Relaxed structures from a DFT study of Cu at the coincidence interface of Mo(110) with two sheets of graphene

They can include metastable forms and reference structures, such as a clean host or a free molecule. Learned potentials proposed many of the starting structures, and made any amorphous part.

A periodic cell (1 Cu and 127 Mo atoms), relaxed in r2SCAN+rVV10:
128
Lattice="12.5754 0 0 0 12.5754 0 0 0 12.5754" pbc="T T T"
Cu -0.001 0.001 -0.001
Mo 3.093 0.001 0
Mo 6.287 0.001 0
Mo 9.482 0 0
Mo 0 3.095 -0.001
Mo 3.144 3.144 -0.001
Mo 6.287 3.143 -0.001
Mo 9.431 3.144 0
Mo 0 6.288 0
Mo 3.143 6.289 -0.001
Mo 6.287 6.288 0
Mo 9.432 6.288 0
Mo 3.143 9.433 -0.001
Mo 6.288 9.434 0
Mo 9.431 9.432 0
Mo -0.001 9.482 0
Mo 1.58 1.581 1.58
Mo 4.715 1.571 1.57
Mo 7.858 1.571 1.57
Mo 10.994 1.583 1.581
Mo 1.57 4.717 1.569
Mo 4.713 4.715 1.571
Mo 7.861 4.714 1.57
Mo 11.006 4.717 1.569
Mo 1.57 7.86 1.569
Mo 4.713 7.862 1.571
Mo 7.862 7.862 1.57
Mo 11.004 7.859 1.57
Mo 1.582 10.995 1.58
Mo 4.716 11.007 1.569
Mo 7.858 11.005 1.57
Mo 10.992 10.993 1.582
Mo -0.001 0.001 3.092
Mo 3.144 0.001 3.144
Mo 6.287 0.001 3.141
Mo 9.431 0.001 3.143
Mo 0.001 3.144 3.143
Mo 3.144 3.145 3.144
Mo 6.288 3.143 3.142
Mo 9.431 3.146 3.145
Mo 0 6.288 3.142
Mo 3.142 6.288 3.142
Mo 6.287 6.288 3.147
Mo 9.433 6.288 3.143
Mo 0 9.433 3.143
Mo 3.144 9.432 3.144
Mo 6.287 9.433 3.142
Mo 9.431 9.432 3.144
Mo 1.569 1.571 4.715
Mo 4.713 1.571 4.713
Mo 7.862 1.571 4.713
Mo 11.005 1.571 4.715
Mo 1.57 4.715 4.713
Mo 4.715 4.717 4.715
Mo 7.859 4.716 4.715
Mo 11.004 4.715 4.713
Mo 1.571 7.863 4.713
Mo 4.715 7.86 4.715
Mo 7.859 7.861 4.715
Mo 11.005 7.862 4.713
Mo 1.569 11.006 4.716
Mo 4.713 11.005 4.713
Mo 7.861 11.006 4.713
Mo 11.005 11.006 4.717
Mo 0 0.001 6.287
Mo 3.141 0.001 6.288
Mo 6.287 0.001 6.287
Mo 9.434 0.001 6.287
Mo 0 3.143 6.287
Mo 3.142 3.143 6.287
Mo 6.287 3.149 6.287
Mo 9.432 3.143 6.288
Mo 0 6.288 6.287
Mo 3.148 6.288 6.287
Mo 6.287 6.288 6.287
Mo 9.427 6.288 6.288
Mo -0.001 9.434 6.287
Mo 3.142 9.433 6.287
Mo 6.288 9.427 6.287
Mo 9.432 9.433 6.287
Mo 1.57 1.571 7.858
Mo 4.713 1.571 7.861
Mo 7.862 1.571 7.862
Mo 11.005 1.571 7.858
Mo 1.57 4.715 7.862
Mo 4.715 4.716 7.859
Mo 7.86 4.716 7.859
Mo 11.004 4.714 7.862
Mo 1.57 7.862 7.862
Mo 4.715 7.861 7.859
Mo 7.859 7.86 7.859
Mo 11.004 7.862 7.862
Mo 1.569 11.006 7.859
Mo 4.713 11.005 7.861
Mo 7.862 11.005 7.861
Mo 11.005 11.005 7.859
Mo 3.144 0.001 9.431
Mo 6.288 0.001 9.434
Mo 9.431 0.001 9.431
Mo 0 3.144 9.432
Mo 3.144 3.144 9.43
Mo 6.287 3.143 9.432
Mo 9.43 3.145 9.431
Mo -0.001 6.288 9.433
Mo 3.142 6.288 9.432
Mo 6.287 6.288 9.428
Mo 9.432 6.288 9.433
Mo -0.001 9.432 9.432
Mo 3.144 9.431 9.43
Mo 6.287 9.433 9.433
Mo 9.43 9.432 9.431
Mo 0 0.001 9.483
Mo 1.582 1.583 10.992
Mo 4.716 1.571 11.005
Mo 7.859 1.57 11.006
Mo 10.993 1.581 10.994
Mo 1.57 4.718 11.004
Mo 4.713 4.714 11.004
Mo 7.861 4.714 11.004
Mo 11.005 4.717 11.005
Mo 1.569 7.859 11.005
Mo 4.713 7.862 11.004
Mo 7.861 7.862 11.004
Mo 11.005 7.86 11.005
Mo 1.581 10.993 10.994
Mo 4.717 11.006 11.004
Mo 7.86 11.005 11.005
Mo 10.995 10.995 10.994

A periodic cell (1 Cu and 128 Mo atoms), relaxed in r2SCAN+rVV10:
129
Lattice="12.5754 0 0 0 12.5754 0 0 0 12.5754" pbc="T T T"
Mo 6.376 0.006 0.006
Mo 9.355 0.005 0.01
Mo 3.179 3.178 0.009
Mo 6.311 3.161 0.007
Mo 9.423 3.162 0.006
Mo 12.557 3.175 0.009
Mo 3.164 6.293 0.006
Mo 6.302 6.294 0.007
Mo 9.435 6.293 0.007
Mo 12.572 6.294 0.008
Mo 3.179 9.41 0.008
Mo 6.311 9.426 0.005
Mo 9.424 9.426 0.007
Mo 12.557 9.414 0.01
Mo 3.558 0.011 0.183
Mo 12.166 0.013 0.192
Mo 1.58 1.584 1.538
Mo 1.579 11.005 1.538
Mo 4.79 1.621 1.631
Mo 7.867 1.594 1.598
Mo 10.944 1.624 1.636
Mo 1.581 4.726 1.561
Mo 4.729 4.725 1.575
Mo 7.866 4.73 1.574
Mo 11.007 4.726 1.578
Mo 1.58 7.862 1.562
Mo 4.728 7.862 1.576
Mo 7.867 7.858 1.573
Mo 11.008 7.861 1.576
Mo 4.788 10.968 1.63
Mo 7.866 10.994 1.597
Mo 10.945 10.967 1.634
Mo 0.012 3.152 3.145
Mo 3.146 3.152 3.145
Mo 0.009 6.293 3.139
Mo 3.151 6.294 3.138
Mo 0.013 9.436 3.145
Mo 3.147 9.435 3.142
Mo 0.007 0.005 3.171
Mo 3.15 0.005 3.169
Mo 6.31 0.005 3.174
Mo 9.423 0.006 3.176
Mo 6.299 3.165 3.166
Mo 9.434 3.166 3.167
Mo 6.295 6.293 3.152
Mo 9.44 6.294 3.151
Mo 6.299 9.424 3.164
Mo 9.434 9.422 3.166
Mo 1.581 1.573 4.699
Mo 4.723 1.578 4.729
Mo 7.866 1.577 4.739
Mo 11.012 1.579 4.731
Mo 1.581 4.72 4.701
Mo 4.724 4.723 4.711
Mo 7.867 4.72 4.718
Mo 11.012 4.722 4.713
Mo 1.58 7.866 4.701
Mo 4.724 7.865 4.711
Mo 7.868 7.865 4.717
Mo 11.012 7.863 4.711
Mo 1.58 11.013 4.699
Mo 4.723 11.008 4.728
Mo 7.867 11.008 4.738
Mo 11.012 11.008 4.73
Mo 0.012 0.005 6.307
Mo 3.147 0.005 6.306
Mo 6.295 0.005 6.305
Mo 9.441 0.005 6.307
Mo 0.007 3.149 6.278
Mo 3.152 3.148 6.278
Mo 6.298 3.149 6.296
Mo 9.438 3.149 6.296
Mo 0.009 6.293 6.27
Mo 3.151 6.292 6.268
Mo 6.295 6.293 6.289
Mo 9.44 6.293 6.288
Mo 0.006 9.437 6.276
Mo 3.153 9.437 6.275
Mo 6.297 9.437 6.295
Mo 9.437 9.437 6.296
Mo 1.581 1.577 7.838
Mo 1.58 4.736 7.832
Mo 4.74 4.725 7.84
Mo 10.996 4.723 7.843
Mo 1.579 7.847 7.832
Mo 4.74 7.859 7.84
Mo 10.995 7.859 7.841
Mo 1.58 11.008 7.836
Mo 4.725 1.571 7.861
Mo 7.869 1.576 7.868
Mo 11.011 1.572 7.864
Mo 7.868 4.721 7.857
Mo 7.869 7.866 7.856
Mo 4.726 11.012 7.86
Mo 7.869 11.01 7.868
Mo 11.01 11.014 7.861
Mo 6.298 0.005 9.443
Mo 9.435 0.005 9.445
Mo 3.195 3.213 9.376
Mo 6.301 3.153 9.432
Mo 9.437 3.153 9.432
Mo 12.541 3.215 9.376
Mo 3.168 6.292 9.407
Mo 6.304 6.293 9.433
Mo 9.432 6.293 9.434
Mo 12.567 6.292 9.409
Mo 3.199 9.368 9.37
Mo 6.301 9.432 9.43
Mo 9.438 9.432 9.433
Mo 12.538 9.368 9.373
Mo 0.001 0.006 9.466
Mo 3.156 0.006 9.466
Mo 1.584 1.985 10.826
Mo 1.588 10.584 10.813
Mo 4.749 1.603 10.995
Mo 7.867 1.588 11
Mo 10.987 1.605 11
Mo 4.736 4.736 11
Mo 7.867 4.726 11
Mo 11 4.737 11.002
Mo 1.58 4.802 11
Mo 1.579 7.78 11
Mo 4.736 7.849 11.002
Mo 10.999 7.849 11.001
Mo 7.867 7.86 11
Mo 4.748 10.983 10.997
Mo 7.867 10.999 11
Mo 10.988 10.983 10.998
Cu 1.569 12.565 11.785

A periodic cell (88 C, 1 Cu and 95 Mo atoms), relaxed in r2SCAN+rVV10 with the first 60 atoms held:
184
Lattice="1.8149 10.2666 0 -9.9819 5.1333 0 1.5356 -0.8638 19.158" pbc="T T T"
C -5.473 10.73 13.515
C -4.086 11.024 13.556
C -4.894 8.398 13.664
C -3.52 8.694 13.7
C -5.863 9.403 13.68
C -3.122 10.023 13.72
C -6.438 11.729 13.681
C -6.036 13.057 13.738
C -4.665 13.352 13.743
C -3.699 12.345 13.768
C -5.284 7.086 13.942
C -6.088 4.4 14.004
C 2.191 6.304 14.019
C -2.564 7.698 13.98
C -7.204 9.109 14.049
C -6.99 14.052 14.034
C -4.173 2.376 14.132
C -4.732 4.732 14.127
C -8.411 5.111 14.133
C -7.046 5.419 14.098
C -4.325 6.07 14.054
C -2.96 6.374 14.087
C -6.639 6.76 14.107
C -1.772 10.313 14.091
C 1.794 4.966 14.169
C 1.209 7.289 14.19
C -7.604 7.77 14.231
C -1.184 7.99 14.183
C 1.611 8.627 14.218
C -0.783 9.33 14.216
C 0.599 0.989 14.321
C -1.795 1.696 14.327
C 0.995 2.318 14.279
C -3.769 3.719 14.279
C -2.386 4.034 14.284
C 0.403 4.657 14.289
C -1.989 5.363 14.285
C -0.193 6.996 14.263
C 0.618 9.624 14.3
C -1.373 11.651 14.26
C -0.797 0.695 14.408
C -1.396 3.029 14.396
C 0.005 3.324 14.389
C -0.593 5.658 14.356
Mo -6.158 7.075 16.447
Mo 1.085 1.962 16.542
Mo -7.962 4.524 16.469
Mo -5.227 4.489 16.457
Mo -2.489 4.467 16.54
Mo -3.43 7.044 16.461
Mo 2.043 7.047 16.482
Mo -0.707 7.073 16.534
Mo -7.042 9.609 16.457
Mo -4.327 9.641 16.536
Mo -1.64 9.649 16.503
Mo 1.114 9.608 16.546
Mo -5.235 12.199 16.531
Mo -2.529 12.222 16.48
Mo -1.604 1.899 16.568
Mo 0.206 4.518 16.552
Mo -0.415 2.797 1.742
Mo -9.49 5.364 1.736
Mo -6.786 5.373 1.733
Mo -4.061 5.37 1.744
Mo -7.676 7.928 1.731
Mo -4.969 7.935 1.734
Mo 0.489 7.935 1.739
Mo -8.59 10.501 1.74
Mo -5.874 10.5 1.733
Mo -3.149 10.492 1.74
Mo -0.429 10.502 1.75
Mo -6.775 13.066 1.734
Mo -4.058 13.066 1.739
Mo -3.147 2.801 1.756
Mo -1.326 5.365 1.753
Mo -2.231 7.924 1.75
Mo -1.321 1.513 3.967
Mo -7.686 4.087 3.959
Mo -4.968 4.098 3.958
Mo -2.233 4.086 3.971
Mo 0.491 4.077 3.961
Mo -5.863 6.647 3.975
Mo -8.602 6.658 3.979
Mo -3.153 6.652 3.964
Mo -0.424 6.651 3.976
Mo -6.777 9.216 3.958
Mo -4.047 9.217 3.957
Mo -1.325 9.212 3.973
Mo 1.386 9.218 3.963
Mo -7.695 11.788 3.965
Mo -4.956 11.787 3.955
Mo -2.236 11.788 3.965
Mo -3.169 2.785 6.146
Mo -5.875 10.504 6.136
Mo 0.488 0.231 6.198
Mo -0.465 2.821 6.245
Mo -4.014 5.346 6.237
Mo -6.782 5.371 6.186
Mo -1.317 5.407 6.166
Mo 1.371 5.359 6.188
Mo -7.701 7.923 6.185
Mo -4.956 7.927 6.164
Mo -2.237 7.927 6.215
Mo 0.489 7.957 6.228
Mo -3.124 10.5 6.177
Mo -0.402 10.512 6.211
Mo -6.78 13.078 6.159
Mo -4.039 13.093 6.175
Cu -2.228 4.078 8.17
Mo -1.321 1.495 8.313
Mo -7.704 4.118 8.335
Mo -5.878 6.646 8.331
Mo -6.767 9.205 8.304
Mo -4.072 9.279 8.304
Mo -7.67 11.764 8.321
Mo -4.957 11.828 8.286
Mo -4.973 4.092 8.371
Mo 0.523 4.086 8.391
Mo -0.452 6.609 8.401
Mo -8.629 6.681 8.392
Mo -3.129 6.697 8.432
Mo -1.352 9.226 8.39
Mo 1.362 9.164 8.396
Mo -2.203 11.803 8.362
C -5.127 10.657 10.413
C -5.936 8.029 10.473
C -4.537 8.323 10.525
C -4.136 9.651 10.536
C -2.749 9.97 10.536
C -6.533 10.363 10.452
C -4.727 11.992 10.509
C -5.728 12.993 10.478
C -7.144 4.062 10.595
C -5.34 5.692 10.649
C 1.079 5.916 10.625
C -6.334 6.691 10.589
C -6.933 9.032 10.557
C -7.521 11.369 10.576
C -3.332 12.304 10.606
C -7.124 12.7 10.565
C -5.74 4.355 10.654
C -8.132 5.057 10.747
C -7.732 6.396 10.718
C 0.116 6.93 10.743
C -3.563 7.31 10.706
C -2.195 7.617 10.717
C -8.323 8.72 10.689
C -1.783 8.96 10.684
C -2.345 11.313 10.711
C -4.748 3.372 10.792
C 0.674 4.579 10.801
C -3.954 5.982 10.818
C 0.528 8.269 10.808
C 1.891 8.577 10.799
C 1.268 2.251 10.877
C -1.242 6.596 10.865
C -0.43 9.289 10.867
C 2.295 9.896 10.968
C -0.039 10.603 11.148
C -1.007 11.611 11.091
C -0.479 0.625 11.219
C -0.082 1.959 11.219
C -3.405 3.668 11.171
C -0.667 4.288 11.175
C -3.005 4.994 11.165
C -1.637 5.292 11.18
C -2.439 2.667 11.315
C -1.054 2.963 11.349
Mo -6.162 3.218 18.648
Mo -7.052 5.779 18.642
Mo -4.331 5.791 18.638
Mo -5.227 8.351 18.643
Mo 0.212 0.649 18.711
Mo -3.448 3.212 18.684
Mo -0.701 3.218 18.72
Mo 2.047 3.226 18.675
Mo -1.61 5.785 18.703
Mo 1.133 5.792 18.676
Mo -2.513 8.338 18.675
Mo 0.204 8.346 18.68
Mo 2.921 8.355 18.676
Mo -6.142 10.931 18.652
Mo -3.438 10.903 18.664
Mo -0.724 10.905 18.687

A periodic cell (88 C, 1 Cu and 95 Mo atoms), relaxed in r2SCAN+rVV10 with the first 60 atoms held:
184
Lattice="1.8149 10.2666 0 -9.9819 5.1333 0 1.5356 -0.8638 19.158" pbc="T T T"
C -5.473 10.73 13.515
C -4.086 11.024 13.556
C -4.894 8.398 13.664
C -3.52 8.694 13.7
C -5.863 9.403 13.68
C -3.122 10.023 13.72
C -6.438 11.729 13.681
C -6.036 13.057 13.738
C -4.665 13.352 13.743
C -3.699 12.345 13.768
C -5.284 7.086 13.942
C -6.088 4.4 14.004
C 2.191 6.304 14.019
C -2.564 7.698 13.98
C -7.204 9.109 14.049
C -6.99 14.052 14.034
C -4.173 2.376 14.132
C -4.732 4.732 14.127
C -8.411 5.111 14.133
C -7.046 5.419 14.098
C -4.325 6.07 14.054
C -2.96 6.374 14.087
C -6.639 6.76 14.107
C -1.772 10.313 14.091
C 1.794 4.966 14.169
C 1.209 7.289 14.19
C -7.604 7.77 14.231
C -1.184 7.99 14.183
C 1.611 8.627 14.218
C -0.783 9.33 14.216
C 0.599 0.989 14.321
C -1.795 1.696 14.327
C 0.995 2.318 14.279
C -3.769 3.719 14.279
C -2.386 4.034 14.284
C 0.403 4.657 14.289
C -1.989 5.363 14.285
C -0.193 6.996 14.263
C 0.618 9.624 14.3
C -1.373 11.651 14.26
C -0.797 0.695 14.408
C -1.396 3.029 14.396
C 0.005 3.324 14.389
C -0.593 5.658 14.356
Mo -6.158 7.075 16.447
Mo 1.085 1.962 16.542
Mo -7.962 4.524 16.469
Mo -5.227 4.489 16.457
Mo -2.489 4.467 16.54
Mo -3.43 7.044 16.461
Mo 2.043 7.047 16.482
Mo -0.707 7.073 16.534
Mo -7.042 9.609 16.457
Mo -4.327 9.641 16.536
Mo -1.64 9.649 16.503
Mo 1.114 9.608 16.546
Mo -5.235 12.199 16.531
Mo -2.529 12.222 16.48
Mo -1.604 1.899 16.568
Mo 0.206 4.518 16.552
Mo -0.412 2.795 1.748
Mo -9.49 5.364 1.74
Mo -6.774 5.369 1.733
Mo -4.06 5.37 1.74
Mo -7.678 7.932 1.73
Mo -4.962 7.937 1.735
Mo -2.23 7.923 1.743
Mo 0.49 7.936 1.746
Mo -8.58 10.502 1.735
Mo -5.866 10.499 1.733
Mo -3.14 10.494 1.746
Mo -6.769 13.068 1.733
Mo -4.059 13.069 1.741
Mo -3.143 2.799 1.751
Mo -1.315 5.362 1.75
Mo -0.418 10.5 1.753
Mo -1.324 1.515 3.975
Mo -7.688 4.094 3.978
Mo -4.944 4.082 3.976
Mo -2.235 4.088 3.966
Mo 0.49 4.081 3.967
Mo -8.582 6.643 3.962
Mo -3.131 6.65 3.964
Mo -5.865 6.654 3.957
Mo -0.415 6.652 3.976
Mo -6.78 9.217 3.959
Mo -4.035 9.215 3.96
Mo -1.316 9.213 3.974
Mo 1.406 9.216 3.966
Mo -7.685 11.786 3.962
Mo -4.957 11.787 3.954
Mo -2.234 11.792 3.961
Mo -5.858 10.506 6.136
Mo -3.087 2.785 6.236
Mo -0.387 2.828 6.164
Mo -6.768 5.372 6.184
Mo -4.047 5.373 6.187
Mo -1.337 5.36 6.221
Mo 1.378 5.378 6.196
Mo -7.692 7.92 6.185
Mo -4.953 7.929 6.152
Mo -2.229 7.912 6.218
Mo 0.496 7.944 6.23
Mo -3.118 10.515 6.17
Mo -0.422 10.466 6.16
Mo -6.776 13.08 6.167
Mo -4.032 13.087 6.174
Mo 0.453 0.261 6.253
Cu -1.315 1.513 8.177
Mo -7.672 4.112 8.343
Mo -2.239 4.096 8.329
Mo -5.845 6.638 8.319
Mo -6.766 9.197 8.298
Mo -4.058 9.248 8.298
Mo -7.651 11.737 8.328
Mo -4.96 11.82 8.291
Mo -4.912 4.067 8.36
Mo 0.47 4.078 8.392
Mo -0.401 6.642 8.413
Mo -8.553 6.657 8.399
Mo -3.114 6.702 8.387
Mo 1.386 9.163 8.445
Mo -1.304 9.265 8.386
Mo -2.253 11.779 8.354
C -6.517 10.396 10.433
C -5.112 10.69 10.434
C -5.917 8.061 10.468
C -4.517 8.358 10.519
C -6.917 9.061 10.54
C -4.119 9.685 10.531
C -2.73 10.003 10.545
C -4.711 12.02 10.527
C -5.71 13.025 10.482
C -7.128 4.096 10.587
C 1.099 5.949 10.624
C -6.317 6.725 10.589
C -7.503 11.402 10.584
C -3.316 12.331 10.609
C -7.104 12.732 10.57
C -5.726 4.39 10.655
C -8.118 5.095 10.703
C -5.325 5.729 10.665
C -7.718 6.431 10.702
C 0.136 6.963 10.735
C -3.543 7.346 10.707
C -2.176 7.652 10.73
C -8.306 8.749 10.688
C -1.765 8.993 10.695
C -2.325 11.342 10.726
C -4.739 3.402 10.78
C 0.697 4.609 10.799
C -3.943 6.023 10.834
C 0.546 8.304 10.788
C 1.91 8.611 10.781
C 1.278 2.282 10.873
C -1.22 6.633 10.857
C -0.411 9.325 10.877
C 2.301 9.938 10.909
C -3.384 3.694 11.113
C -0.647 4.312 11.143
C -2.986 5.024 11.109
C -1.615 5.32 11.133
C -0.993 11.632 11.136
C -0.466 0.659 11.232
C -0.066 1.986 11.24
C -0.025 10.629 11.196
C -2.421 2.691 11.305
C -1.037 2.988 11.347
Mo -6.163 3.217 18.649
Mo -7.048 5.781 18.644
Mo -4.332 5.79 18.639
Mo -5.22 8.355 18.641
Mo 0.215 0.649 18.708
Mo -3.444 3.213 18.682
Mo -0.698 3.218 18.723
Mo 2.049 3.225 18.672
Mo -1.607 5.784 18.705
Mo 1.137 5.792 18.672
Mo -2.512 8.339 18.671
Mo 0.206 8.346 18.682
Mo 2.924 8.356 18.675
Mo -6.142 10.931 18.656
Mo -3.431 10.907 18.666
Mo -0.721 10.904 18.691

A periodic cell (88 C, 1 Cu and 95 Mo atoms), relaxed in r2SCAN+rVV10 with the first 60 atoms held:
184
Lattice="1.8149 10.2666 0 -9.9819 5.1333 0 1.5356 -0.8638 19.158" pbc="T T T"
C -5.473 10.73 13.515
C -4.086 11.024 13.556
C -4.894 8.398 13.664
C -3.52 8.694 13.7
C -5.863 9.403 13.68
C -3.122 10.023 13.72
C -6.438 11.729 13.681
C -6.036 13.057 13.738
C -4.665 13.352 13.743
C -3.699 12.345 13.768
C -5.284 7.086 13.942
C -6.088 4.4 14.004
C 2.191 6.304 14.019
C -2.564 7.698 13.98
C -7.204 9.109 14.049
C -6.99 14.052 14.034
C -4.173 2.376 14.132
C -4.732 4.732 14.127
C -8.411 5.111 14.133
C -7.046 5.419 14.098
C -4.325 6.07 14.054
C -2.96 6.374 14.087
C -6.639 6.76 14.107
C -1.772 10.313 14.091
C 1.794 4.966 14.169
C 1.209 7.289 14.19
C -7.604 7.77 14.231
C -1.184 7.99 14.183
C 1.611 8.627 14.218
C -0.783 9.33 14.216
C 0.599 0.989 14.321
C -1.795 1.696 14.327
C 0.995 2.318 14.279
C -3.769 3.719 14.279
C -2.386 4.034 14.284
C 0.403 4.657 14.289
C -1.989 5.363 14.285
C -0.193 6.996 14.263
C 0.618 9.624 14.3
C -1.373 11.651 14.26
C -0.797 0.695 14.408
C -1.396 3.029 14.396
C 0.005 3.324 14.389
C -0.593 5.658 14.356
Mo -6.158 7.075 16.447
Mo 1.085 1.962 16.542
Mo -7.962 4.524 16.469
Mo -5.227 4.489 16.457
Mo -2.489 4.467 16.54
Mo -3.43 7.044 16.461
Mo 2.043 7.047 16.482
Mo -0.707 7.073 16.534
Mo -7.042 9.609 16.457
Mo -4.327 9.641 16.536
Mo -1.64 9.649 16.503
Mo 1.114 9.608 16.546
Mo -5.235 12.199 16.531
Mo -2.529 12.222 16.48
Mo -1.604 1.899 16.568
Mo 0.206 4.518 16.552
Mo -3.156 2.802 1.749
Mo -0.415 2.796 1.741
Mo -9.499 5.364 1.741
Mo -6.787 5.375 1.731
Mo -4.065 5.374 1.743
Mo -1.327 5.365 1.742
Mo -7.682 7.935 1.727
Mo -4.967 7.938 1.735
Mo -2.234 7.929 1.748
Mo 0.488 7.935 1.745
Mo -8.59 10.505 1.74
Mo -5.872 10.502 1.73
Mo -3.152 10.499 1.743
Mo -0.427 10.502 1.746
Mo -6.778 13.07 1.734
Mo -4.059 13.068 1.74
Mo -1.34 1.527 3.966
Mo -7.684 4.082 3.956
Mo -4.967 4.092 3.958
Mo -2.235 4.09 3.966
Mo 0.478 4.092 3.97
Mo -8.599 6.654 3.96
Mo -5.883 6.656 3.959
Mo -3.138 6.651 3.966
Mo -0.423 6.653 3.973
Mo -6.789 9.22 3.957
Mo -4.057 9.22 3.957
Mo -1.335 9.225 3.961
Mo 1.385 9.222 3.963
Mo -7.68 11.787 3.959
Mo -4.972 11.794 3.968
Mo -2.231 11.786 3.977
Mo -4.962 7.938 6.146
Mo 0.509 0.264 6.152
Mo -3.147 2.822 6.194
Mo -0.444 2.797 6.213
Mo -6.794 5.363 6.182
Mo -4.062 5.372 6.172
Mo -1.346 5.356 6.231
Mo 1.377 5.378 6.202
Mo -7.714 7.945 6.185
Mo -2.231 7.942 6.195
Mo 0.461 7.9 6.159
Mo -5.881 10.513 6.151
Mo -3.132 10.52 6.172
Mo -0.384 10.489 6.23
Mo -6.818 13.099 6.215
Mo -4.047 13.085 6.177
Cu 1.37 9.228 8.152
Mo -1.362 1.538 8.315
Mo -4.944 4.072 8.333
Mo -5.89 6.641 8.305
Mo -6.773 9.187 8.307
Mo -4.079 9.248 8.3
Mo -4.954 11.818 8.301
Mo -7.681 4.098 8.379
Mo -2.217 4.136 8.377
Mo 0.491 4.107 8.402
Mo -8.637 6.657 8.38
Mo -3.158 6.672 8.35
Mo -0.379 6.7 8.401
Mo -1.374 9.222 8.372
Mo -7.685 11.765 8.402
Mo -2.202 11.758 8.369
C -5.787 7.941 10.436
C -4.982 10.568 10.425
C -5.189 5.605 10.546
C -4.384 8.236 10.483
C -3.985 9.564 10.533
C -6.384 10.278 10.482
C -4.587 11.905 10.525
C -6.997 3.976 10.622
C -5.591 4.267 10.61
C -6.189 6.603 10.552
C -3.399 7.228 10.621
C -8.167 8.627 10.615
C -6.781 8.945 10.55
C -2.591 9.877 10.574
C -3.189 12.204 10.633
C -5.587 12.908 10.55
C -4.605 3.276 10.739
C 0.842 4.496 10.742
C 1.25 5.842 10.695
C -3.796 5.901 10.655
C -7.583 6.299 10.684
C -2.021 7.538 10.656
C -1.61 8.88 10.733
C -7.361 11.287 10.655
C -6.976 12.621 10.717
C -7.988 4.962 10.792
C -1.063 6.524 10.811
C -8.565 7.288 10.81
C -2.2 11.219 10.757
C -2.833 4.893 10.908
C 0.297 6.86 10.86
C -3.24 3.57 11.015
C -0.507 4.183 11.008
C -1.47 5.196 10.961
C 0.698 8.173 11.113
C 2.061 8.473 11.084
C -0.269 9.18 11.075
C 2.462 9.795 11.133
C -0.853 11.51 11.124
C 0.073 1.861 11.168
C -2.279 2.573 11.239
C -0.898 2.866 11.248
C -0.318 0.529 11.294
C 0.116 10.503 11.254
Mo -7.051 5.781 18.64
Mo -4.332 5.792 18.637
Mo -5.226 8.356 18.643
Mo 0.21 0.651 18.71
Mo -6.165 3.218 18.65
Mo -3.45 3.214 18.681
Mo -0.701 3.22 18.724
Mo 2.047 3.226 18.669
Mo -1.612 5.787 18.699
Mo 1.132 5.794 18.675
Mo -2.513 8.342 18.673
Mo 0.204 8.347 18.684
Mo 2.922 8.357 18.672
Mo -6.144 10.932 18.654
Mo -3.437 10.906 18.664
Mo -0.724 10.907 18.689
